Simulation summary

Al2Au4MgSr in R-3m, rhombohedral
functional: r2SCAN
hyperbolic bandwidth: 0.00 eV
absorptive part ε2 of the interband dielectric function averaged from 800 to 2500 nm: 45

Zn3CuSr3 in C2/m, monoclinic
functional: r2SCAN
N(EF): 0.70 per eV per atom

RuP3 in P-1
functional: r2SCAN
shear modulus: 128 GPa
elastic modulus: 308 GPa
lateral contraction ratio ν: 0.20
crystal density: 5.26 g/cm³
hydrostatic bulk modulus: 169 GPa
universal elastic anisotropy index: 0.34

Zn11MnY in C2/m, monoclinic
functional: r2SCAN
shortest Zn–Zn bond length: 2.55 Å
shortest Mn–Zn bond length: 2.56 Å
shortest Y–Zn bond length: 3.11 Å